MVS run on strontium uranate (SrUO4) in R-3m, (11-20) slab, d_slab = 5.8 Å finished: E_vac − E_VBM = 4.9 eV
vdW-DF3-opt1 run on Ba2MgS2I2 in I4/mmm, (100) surface, 5.0 Å film finished: E_vac − E_VBM = 5.8 eV